Computed values

Task: estimate the r²SCAN+D3(BJ) result for ZnTe (space group P63mc) (P63mc configuration 2 prior to optimization) (remark: doubtful: it includes the strain energy of another functional's geometry).
Answer: E − E(P63mc, form 1) 0.570 meV/atom

Q: What does BEEF-vdW give for In2ZrC (space group P63/mmc)?
A: The electronic density of states near the Fermi level (within about 0.2 eV) is 0.907 states/eV per atom, the VRH shear modulus G is 33.17 GPa, the aggregate Young's modulus Y (VRH) is 88.36 GPa, the c11 is 135.4 GPa, the c12 is 67.65 GPa and the c13 is 54.31 GPa.

Task: estimate the DFT (PBEsol) result for ZnAlInS2Te2 (space group C2) (remark: doubtful).
Answer: electron band mass 0.23 m0

Q: What does CAM-B3LYP give for CsCuO (space group I4/mmm)?
A: The calculated band gap Eg is 5.5 eV.

Q: What does DFT (PBEsol) give for BaMg2Au2 (space group I4/mmm)?
A: The cell length a is 4.430 Å, the c-axis lattice parameter is 12.46 Å, the mass density is 7.877 g/cm³ and the avg. NN distance rNN is 2.905 Å.

Q: What does DFT (PBEsol) give for LaAuPb (space group P63mc) (+0.75% shear strain between [1-100] and [0001]) (remark: without LO-TO splitting)?
A: The top zone-centre optical mode is 137 cm⁻¹.

Q: What does PET-OMAD-S (machine-learned potential) give for GaH3 (space group R-3c) (pressurized to 10 GPa)?
A: The atomic volume is 7 A^3/atom.

Q: What does DFT-LDA give for CsRbSn2O3 (space group R-3m)?
A: The c13 is 8.13 GPa, the c33 is 57.34 GPa, the c44 is 17.41 GPa, the Poisson's ratio (Voigt–Reuss–Hill average) is 0.214, the polycrystalline longitudinal elastic wave velocity vl is 3.557 km/s and the polycrystalline transverse sound velocity is 2.147 km/s.

Q: What does r2SCAN meta-GGA give for Ga2Al4As3Sb3 (space group P3m1)?
A: The θD^el is 322.2 K.

Task: estimate the r2SCAN meta-GGA result for L12 Pt3Ga (space group Pm-3m) (+6.75% shear strain between [110] and [001]).
Answer: avg. NN distance rNN 2.700 Å, shortest bond length from Ga to its first coordination sphere 2.700 Å and maximum distance from Ga to its first-shell neighbors 2.832 Å

Task: estimate the DFT-LDA result for ZrTaPt8 (space group Cmmm).
Answer: atomic volume 15 A^3/atom

Task: estimate the DFT (PBEsol) result for CoNiB (space group Aem2) (under biaxial strain of +1.5% in the (100) plane, other dimensions fixed).
Answer: avg. NN distance rNN 2.116 Å, shortest bond length from B to its first coordination sphere 2.103 Å and maximum distance from B to its first-shell neighbors 2.151 Å